DFT results

Se vacancy in PdSe (P42/mbc) (site 8g at 0.4 0.9 0.25, in the growth that favours it most) was studied in r2SCAN with HSE06 band edges (remark: further charges may be stable), where its E_form at the VBM (q = +2) equals 2.08 eV and its E_form at the VBM (q = 0) equals 2.08 eV. Within HSE06 hybrid DFT, CaGeI4 (C2/m, monoclinic) is found to have a theoretical monolayer band gap of 3.27 eV. Interstitial N in Hf3O3N2 (Cm) was studied in HSE06 hybrid DFT, where its (+5/+3) level relative to the valence band maximum equals 0.91 eV, its (+5/+3) level's depth below the conduction band minimum equals 3.63 eV, its (+3/+1) level relative to the valence band maximum equals 1.26 eV, its (+3/+1) level's depth below the conduction band minimum equals 3.29 eV, its (+1/0) level relative to the valence band maximum equals 1.61 eV and its (+1/0) level's depth below the conduction band minimum equals 2.93 eV. Within r2SCAN meta-GGA, Sr2Sb2O5(100) surface (Pnma, orthorhombic) (top layer O, then 2 Sb) is found to have a directionally averaged tensile surface stress of 0.3 N/m.